compound	space group	method	static dielectric constant εs (AMSET input)	effective polar optical phonon energy [meV]
MgHgCd2S4	I-42m	phonons at Γ and the response to a field (r2SCAN+rVV10)	10.0	28